Al2O3 on Al0.25Ga0.75N(0001), Ga dangling bond (backed by three N) with added OH (charge 0; 0.3 Å into the amorphous Al2O3 from the interface at the Ga face (0001) of Al0.25Ga0.75N; nearest its centre are O at 0.6 Å, H at 1.1 Å and Ga at 1.4 Å) in a stack | PBEsol on HSE06 geometries (remark: atoms' shifts narrowly missed their lab check; one small model of the interface; the glass has partly ordered) | initial-state Al 2p XPS shift produced by the defect at a single atomic site 3.6 Å from its center -0.19 eV | initial-state Al 2p XPS shift produced by the defect at a single atomic site 3.7 Å from its center -0.14 eV | initial-state O 1s XPS shift produced by the defect at a single atomic site 3.8 Å from its center 0.12 eV | initial-state Ga 2p XPS shift produced by the defect at a single atomic site 4.1 Å from its center 0.11 eV | initial-state Al 2p XPS shift produced by the defect at a single atomic site 4.2 Å from its center 0.03 eV | initial-state Ga 2p XPS shift produced by the defect at a single atomic site 4.2 Å from its center 0.10 eV
a-Al2O3 on a-InGa3Zn2O8, interstitial O (charge +1; spin moment 1 μB; 2.2 Å into the amorphous Al2O3 from the interface; nearest its centre are O at 0.0 Å, O at 1.3 Å and Al at 2.0 Å) in a stack | PBEsol on HSE06 geometries (remark: atoms' shifts narrowly missed their lab check; one small model of the interface; includes a wider rearrangement of the stack) | defect-induced Al 2p core-level binding energy shift (initial-state approximation, single atom at 3.2 Å from the defect centre, higher-valued of 2 groups there) 0.39 eV | initial-state O 1s XPS shift produced by the defect at a single atomic site 3.3 Å from its center 0.18 eV | initial-state contribution to the defect-induced O 1s binding-energy shift ΔE_B of an individual atom 3.4 Å from the defect center (algebraically lower of 2 distinct shifts at that distance) 0.37 eV | defect-induced O 1s core-level binding energy shift (initial-state approximation, single atom at 3.4 Å from the defect centre, higher-valued of 2 groups there) 0.60 eV